| formula | space group | system | method | remark | result |
|---|---|---|---|---|---|
| Ba₆Sr₂Mg | Cm, monoclinic | - | PET-MAD-S 1.6 (machine-learned potential) | - | compression modulus 9 GPa |
| Hf₃Sb | I4̄, tetragonal | (110) facet, film 15.7 angstroms in thickness | r2SCAN | - | surface energy γ 1.51 J/m2 |
| W₂RuCuAl₄ | Pmm2, orthorhombic | neutral Al monovacancy (VAl) (next to 6 Al, 2 Ru and 4 W), pure-element reservoirs, 32-atom supercell | PBEsol | - | E_form 2.50 eV |
| RuNiSi | Pnma, orthorhombic | (001) facet, film 10.4 angstroms in thickness | HSE12s | - | theoretical electronic band gap 0.00 eV |
| Fr₂HgF₂Cl₂ | I4/mmm, tetragonal | (100) facet, film 5.0 angstroms in thickness | HSE06 | - | ionisation energy 6.67 eV |
| Mg2InGa | P4/mmm | neutral Ga vacancy, 32-atom cell, from the pure elements | PET-MAD-S 1.6 (machine-learned potential) | - | E_form 0.57 eV |
| ordered Ga₀.₂₅Al₀.₇₅As₀.₆₂₅Sb₀.₃₇₅ | Cm, monoclinic | - | HSE12 | - | theoretical max. energy gap near EF 1.057 eV; theoretical ε(lowest unoccupied) − ε(highest occupied) 1.057 eV |
| Mg₃IrO₆ | R3̄, rhombohedral | Os dopant on an Ir site (OsIr) (site 2 of 2), 1 of 4 replaced | PBEsol | not the ground state | substitutional energy -1.95 eV |
| gadolinium disulfide | P2₁/c, monoclinic | (001) facet, film 15.5 angstroms in thickness | HISS | - | magnetization M 2.33 μB per atom |
| SnSi3 | Pmmn | neutral Si-on-Sn antisite, 32-atom cell, Sn-rich | rVV10 | doubtful: it includes the strain energy of another functional's geometry | E_form -0.57 eV |
| MoI3 | Pmmn | Se substituting for I (site 2 of 4), 1 in 24 | r2SCAN+rVV10 | doubtful: the cell may not be fully relaxed | substitutional energy 0.83 eV |
| BaNiAuP | P4/nmm, tetragonal | (101) facet, film 11.0 angstroms in thickness | r2SCAN | - | surface energy γ 0.71 J/m2 |
| Fe₅Ir₄ | I4/mmm, tetragonal | - | MACE-MPA-0 (machine-learned potential) | - | GH 104.9 GPa; modulus of elasticity (Hill average) 267.0 GPa; elastic tensor component C11 348.4 GPa; elastic tensor component C12 94.37 GPa; elastic tensor component C13 151.9 GPa; elastic tensor component C33 271.9 GPa |
| Bi2O2Te | I4/mmm | Li substituting for Bi, 1 in 10 | r2SCAN | - | density of states within about 0.4 eV of the Fermi energy 0.224 states/eV per atom |
| NbWMo₂Si₈ | I4/mmm, tetragonal | neutral Nb-on-Mo antisite (NbMo), pure-element reservoirs, 24-atom supercell | PBEsol | - | E_form 0.15 eV |
| HfCuZn | P6̄m2, hexagonal | (112̄0) facet, film 10.7 angstroms in thickness | HSE06 | - | electron work function 4.38 eV |
| Sc₃FeC₃ | Cmcm, orthorhombic | - | r2SCAN | - | density of states within about 0.4 eV of the Fermi energy 0.481 states/eV per atom; spin polarization near the Fermi level 5.22 %; largest atomic spin magnetic moment 1.094 μ_B |
| YScInN₃ | Pmmn, orthorhombic | (010) facet, film 7.1 angstroms in thickness | PBEsol | - | E_vac − E_CBM 2.73 eV |
| Ta3Mo8 | C2/m | (110) surface, 8.3 Å film | r2SCAN+rVV10 | - | surface energy γ 3.69 J/m2 |
| CuTe₂Se₂ | P1̄, triclinic | neutral Se-on-Te antisite (SeTe), periodic cell with 30 atoms | PBEsol | - | density of states within about 0.4 eV of the Fermi energy 0.409 states/eV per atom |
| Bi6Se4S2Te3 | Cm | - | LDA | - | hole eff. mass (directional harmonic avg.) 0.769 m₀ |
| L11 PtCu | R3̄m, rhombohedral | Al dopant on a Cu site (AlCu), 1 of 16 replaced | r2SCAN | - | density of states within about 0.4 eV of the Fermi energy 0.460 states/eV per atom |
| WZnAl₂ | I4̄m2, tetragonal | (100) facet, film 5.5 angstroms in thickness | r2SCAN | - | average nearest-neighbor distance 2.608 Å; distance between the top and bottom atomic planes of the slab 3.760 Å; shortest interatomic distance 2.564 Å |
| Au₂CuSn₃ | Cmcm, orthorhombic | (110) facet, film 8.3 angstroms in thickness | r2SCAN+SOC | - | electron work function 4.50 eV |